With HSE06 at r²SCAN's lattice, we obtain for a H_i-H_i pair in CuAu-I ordered In0.5Ga0.5As (P-4m2) (In and Ga in alternate (001) planes (the real alloy is mostly random), charge 0, Cs symmetry) a d(H–H) at the defect (64-site cell, 1 k-point) of 0.752 angstrom.
With LAK on r²SCAN geometries, we obtain for an O atom (bonded to 4 In; 3.93 Å from the defect) at an O vacancy with one H 2.6 Å away (charge -1; as H on metal; the missing O was bonded to 3 In and 1 Zn; the metals nearest to the vacant site are In at 1.8 Å, Zn at 2.3 Å, In at 2.3 Å, In at 2.6 Å and Zn at 2.8 Å) in a-In–Ga–Zn–O with cation ratio In:Ga:Zn = 2:1:3 (remark: such values missed their lab check; a learned potential made the glass; it may ionize in a larger cell; metals trap two of the electrons, and in HSE06 such forms are almost never as stable as charge +1) a NQCC C_Q for ¹⁷O of -2.27 MHz.
With rev-vdW-DF2, we obtain for the band of the O-H stretch of hydrogen-bonded OH bonded to Si (one mode per cell) at the reacting site before the step Hf-O-H* + Zr(NMe2)4 → Hf-O-Zr(NMe2)3* + HNMe2 (earlier: HfCl4 binds at O-H and loses Cl as HCl, then H2O replaces the grafted group's Cl with OH, releasing HCl (three times)) on hydroxylated α-cristobalite SiO2(101) (single silanols, 4.9 OH/nm²) (1.6 nm² cell) (remark: such values missed their lab check in r2SCAN+rVV10) a harmonic vibrational wavenumber ν̃ of 3229 cm-1.
Calculations on In on Ti's site in Ti2AlN (P63/mmc) with optB86b-vdW on r²SCAN geometries (remark: not checked against measurements) yield a defect formation energy of dissolved In, chemical potentials fixed by bulk In and bulk Ti of 3.69 eV.
Calculations on a F_O-Ti_Hf pair in monoclinic hafnia (on the O site with 3 Hf neighbours at a mean 2.08 Å, net spin 0 μB at charge +1 and 1 μB at charge 0, in a metastable form at charge 0) with HISS (remark: the host also self-traps holes; such barriers missed their lab check, and real ones can be far lower) yield a hole capture barrier Eb (classical, CCD, initial charge state q = 0) of 1.37 eV and a nonradiative hole capture barrier in the Marcus approximation, charge state 0 before capture of 1.10 eV.
Calculations on N on C's site in C (Fd-3m) (net spin 0 μB at charge +1 and 1 μB at charge 0) with HSE06 (remark: other motions may carry the capture; the carrier changes its orbital on the way; such barriers missed their lab check, and real ones can be far lower) yield a nonradiative electron capture barrier in the Marcus approximation, charge state +1 before capture of 0.05 eV and a nonradiative hole capture barrier in the Marcus approximation, charge state 0 before capture of 0.84 eV.
Calculations on the reaction CoCp2* → Co(Cp)* + (Cp)* on Co/Si-terminated CoSi(100) precovered with 1.9 (Cp) per nm² (1.56 nm² cell) with optB88-vdW//rev-vdW-DF2 (remark: the same calculation in rev-vdW-DF2 missed its lab check on clean surfaces' barriers; a lower path may have been missed; DFT didn't follow the whole path) yield a forward barrier Ea,fwd, referenced to the adsorbed reactant of 1.70 eV and an apparent activation energy relative to the gas-phase reactant of 0.23 eV.
Calculations on CH3OH* dissociation into CH2OH* + H* on the Rh(111) surface at an acac coverage of 1.9 nm⁻² (1.57 nm² cell, acac: acetylacetonate) with rev-vdW-DF2 (remark: this method missed its lab check on clean surfaces' barriers; the barrier may be too high, as the path starts above the reactants' lowest state) yield a forward barrier Ea,fwd, referenced to the adsorbed reactant of 0.77 eV and a transition-state energy relative to the separately adsorbed products of 0.60 eV.
With B3LYP-D4/C-PCM, we obtain for the second transition state in the aqueous cleavage of the Si-O bond of Si(C6H5)(OH)2-OSiH3 (a cluster model of a low-k film or a silane's monolayer) by HF (3 further explicit waters, etchant at 1 mol/L, associative path; at this point: H transfer) a d(Si–O) for the bond to the leaving group of 1.878 angstrom and an abs(ν_imag) of 521 cm-1.
Calculations on Mg on Ga's site next to a vacancy of P in zinc-blende GaP (F-43m) (charge +2, atom: P with 3 Ga at 2.32 to 2.36 Å and 1 Mg at 2.41 Å, 2.4 Å from the defect) with r2SCAN yield a ground-state q_Bader(P) of -1.10 e and a Δq_Bader(P) relative to the pristine bulk of -0.30 e.
Calculations on an O atom (neighbours Ga at 1.88 Å (which has 5 O), Ga at 2.01 Å (6 O), In at 2.17 Å (6 O), In at 2.34 Å (6 O); 2.69 Å from the defect) at an O vacancy (charge +2; the missing O was bonded to 1 In and 2 Ga; nearest metals Ga at 2.1 Å, In at 2.1 Å, Ga at 2.2 Å, Ga at 2.6 Å and Ga at 3.4 Å) in amorphous In-Ga oxide (In:Ga = 1:2) (1 eV broadening, energy scale calibrated to ZnO's measured peak) with r²SCAN with a full core hole (remark: such values missed their lab check; a learned potential made the glass) yield an E_onset (O K-edge, σ = 0.25 Mb) of 532.23 eV, a center of mass of the O K-edge XAS spectrum between 528 and 548 eV of 538.75 eV, an O K-edge XANES peak energy (peak 1 of 3) of 534.7 eV, an E_peak (O K-edge XAS, 2nd of 3 peaks) of 538.9 eV and an O K-edge absorption peak energy (3rd of 3 peaks) of 541.6 eV.
With r²SCAN+rVV10//rev-vdW-DF2, we obtain for the reaction AlCpI2* → AlI2* + (Cp)* on Al/Cu-terminated η2-CuAl(001) (axes b < c < a) (remark: this method puts whole depositions too far uphill; an adsorbate's ring lies on the surface, and has nearly left its metal) a reaction energy with each species adsorbed separately of 0.19 eV.
Calculations on the reaction Ti* + WCl6(g) → [1 W in Ti's place, with 2 Cl adsorbed]* + TiCl4(g) at a top Ti atom (originally bonded to 5 O) on bare anatase TiO2(101) surface (1.55 nm² cell) with ωB97M-V//r²SCAN+rVV10 (remark: not checked against measurements) yield a conversion energy ΔE_conv of -1.72 eV.
Calculations on Sb_Ta in a-TaC (mean over sites) with PBEsol on r²SCAN geometries (remark: not checked against measurements; a learned potential made the glass; other atoms move most in some hops; sites were chosen for an easy hop of the host's atom) yield an energy barrier for hopping into an adjacent Ta vacancy of 0.85 eV and a Q − Q_self for the vacancy hop, with Ta as the self-diffusing atom (barrier difference less binding) of -1.41 eV.
With r²SCAN+rVV10//rev-vdW-DF2, we obtain for solid Mo(C11H19N2)4 (C11H19N2 has SMILES CC(C)(C)c1cc(C(C)(C)C)[n-]n1) (molecular crystal, space group C2/c, 2 formula units per primitive cell) (remark: the same calculation in rev-vdW-DF2 missed its lab check on differences between like compounds) a sublimation energy excluding zero-point and thermal contributions of 196.3 kJ/mol and a Δ_subH at 298 K (approximated by static Δ_subE − 2RT) of 191.4 kJ/mol.
With r²SCAN ΔSCF on r²SCAN+rVV10 geometries, we obtain for a Sb atom (in C4H12N2Sb; bonded to 2 N, and to Si of the surface) of the adsorbed product of the step Si-H* + Sb(NMe2)3 → Si-Sb(NMe2)2* + HNMe2 on Si(100)-(2×1), with one H on each dimer atom (coverage 0.85 per nm²) (remark: its lab check passed, but had no case like this; its calibration, in a metal, may not carry over; the product may have lower forms; less sure, as electrons probably drifted into a level that the hole pulls down) a binding energy Eb of the antimony 3d5/2 level with respect to the vacuum level of the surface without adsorbates (calibrated to one measured line) of 533.30 eV.
Calculations on cyclo-C(CH3)CH2CH2CH2CH_ads at the Hf/N-terminated HfN(100) surface with RPBE//rev-vdW-DF2 (remark: the same calculation in rev-vdW-DF2 missed its lab check) yield an energy of adsorption (negative = exothermic) of 0.14 eV and a ΔEf [CH4(g)/H2(g) reference] of 6.11 eV.
With r2SCAN, we obtain for O diffusion along the Σ7 (321)[-111] symmetric tilt grain boundary in bcc Mo (remark: this method missed its lab check) an O_i migration barrier, [-111] direction of 0.46 eV and an O_i migration barrier, [1-45] direction of 2.52 eV.
With r2SCAN, we obtain for an O atom (bonded to 1 In and 3 Zn at 1.98 to 2.33 Å) in In-Zn-O in the amorphous phase (In:Zn at. ratio 1:2) (defect-free, quenched sample 5) (remark: such values missed their lab check; a learned potential made the glass) a NQCC C_Q for ¹⁷O of 3.58 MHz and a ηQ of 0.51.
Calculations on a hafnium adatom on zinc (0001) with r²SCAN+rVV10 (remark: this method missed its lab check on metal adatoms) yield a ΔE_ads from the free atom (negative = exothermic) of -3.700 eV.
Calculations on vacancy-mediated migration of K in Al3Ru2 (I4/mmm) (on Al's site, paired with a vacancy of Al) with optB86b-vdW on r²SCAN geometries (remark: not checked against measurements) yield an impurity–vacancy binding energy (positive if attractive) of 0.98 eV.
With HSE06, we obtain for Zn on Ga's site next to a vacancy of Ga in InGaZnO4 (P2/m) (with its cations ordered, net spin 3 μB at charge +1 and 2 μB at charge 0, in a metastable form at charge +1) (remark: the same atoms are lower as another defect; such energies were too low in their lab check) a vertical luminescence energy for conduction-band electron capture, initial defect charge +1 of 1.60 eV and a vertical optical ionization energy, hole to the valence band, initial charge state +1 of 1.42 eV.
With r2SCAN, we obtain for neutral Vac_Ru in RuAl (ruthenium aluminide) (Pm-3m) (remark: not checked against measurements) an E_form vs. elemental bulk Ru of 1.78 eV.
Calculations on Ru(CO)4 on H/Ru(0001) at an H precoverage of 9.8 atoms/nm² (1.02 nm² cell) with rev-vdW-DF2 (remark: this method missed its lab check on clean surfaces; a ligand is bound by another atom than usual; it may split as it lands; an adsorbed state may be short-lived) yield a ΔE_ads relative to the clean surface (positive = weaker adsorption) of 0.64 eV.
Calculations on vacancy-mediated migration of K in MoN (molybdenum mononitride) (Pnma) (on Mo's site, paired with a vacancy of Mo, axes b < c < a) with r2SCAN (remark: a structure wasn't relaxed in its final electronic state) yield a net atomic charge of K from Bader analysis, lowest-energy state of 0.68 e, a m_K, lowest-energy state of 0 μ_B, a ground-state relaxation volume of 4.6 Å^3, a d_min(K-N) in the lowest-energy configuration of 2.28 angstrom and a d_min(K-Mo) in the lowest-energy configuration of 2.74 angstrom.
With DD-r²SCAN, we obtain for C on Al's site next to a vacancy of O in α-Al2O3 (R-3c) (net spin 0 μB at charge +1 and 1 μB at charge 0, in a metastable form at charge 0) (remark: one charge is never the lowest (negative U); such values missed their lab check) a ΔE_rel at q = +1, initial geometry q = 0 of 1.78 eV, a Huang–Rhys factor in charge state +1, starting from the geometry of charge state 0 of 21, an effective mode energy in charge state +1, one-dimensional +1/0 configuration coordinate of 79 meV, a ΔE_rel at q = 0, initial geometry q = +1 of 1.69 eV, a Huang–Rhys factor in charge state 0, starting from the geometry of charge state +1 of 23 and an effective mode energy in charge state 0, one-dimensional +1/0 configuration coordinate of 67 meV.
Calculations on an O atom (bonded to 4 Zn; 3.00 Å from the defect) at an O vacancy holding two H (charge +2; as one H on metal and a hydroxyl; the missing O was bonded to 4 Zn; nearest metals Zn at 1.9 Å, Zn at 2.0 Å, Zn at 2.2 Å, Zn at 2.4 Å and Zn at 2.7 Å) in amorphous In-Zn oxide (In:Zn = 1:5) with r2SCAN (remark: such values missed their lab check; a learned potential made the glass) yield a NQCC C_Q for ¹⁷O of -3.50 MHz and a ηQ of 0.67.
Calculations on an excess fluorine atom in a-Ta50N32O18 (mean over cells, without zero-point energy) with r2SCAN (remark: not checked against measurements; a site's energy may be too low, if the glass itself settled; a cell of the glass isn't fully settled; a most stable site has a host atom moved to another place, and a lower one may have been missed; a learned potential made the glass) yield a solution energy per atom at the energetically most favourable site, relative to F2(g) of -4.51 eV.
Calculations on As segregant at the N-terminated Cu(111)/TiN(111) coincidence interface (one solute atom per 0.66 nm², matched at 4:3 surface cells, rotated by 30°, TiN strained by -2.4% and -2.4%) with PBEsol (remark: the same calculation in r2SCAN missed its lab check; an idealized interface, with no sites tried inside the TiN) yield a free-surface minus interface segregation energy per solute atom (Rice-Wang, negative = embrittling), with the solute on the TiN fracture surface of -1.99 eV.
With ωB97X-D3(BJ), we obtain for the encounter complex in the gas-phase protolytic reaction of Nb(CH3O)3F2 with CH3OH yielding Nb(CH3O)4F and HF (singlet) a r(H–F) for the bond made in the reaction of 2.12 angstrom and a Mayer bond index of the H-F bond that the reaction creates of 0.00.
Calculations on randomly distributed Mg_Cu substitutional defects in Cu (copper) (Fm-3m) (25.0 per 100 lattice sites) with PBEsol (remark: the lattice partly rebuilt itself on relaxing; a cell changed shape, which a film might not allow) yield a D_calc of 6.84 g/cm3 and a volume dilatation referred to a perfect lattice of as many sites (uncertain by no less than 0.5 percentage points) of 15.8 %.
Calculations on Sn segregated to the coincidence interface between Cu(111) and W(110) (one solute atom per 1.11 nm², matched at 10:8 surface cells, rotated by 5.3°, W strained by -0.3% and -2.3%) with r2SCAN (remark: not checked against measurements; an idealized interface, with no sites tried inside the W; the conductor would break within itself first) yield a ΔE_seg at the W fracture surface, referenced to the substitutional solute in bulk Cu (< 0 favors segregation) of -1.63 eV.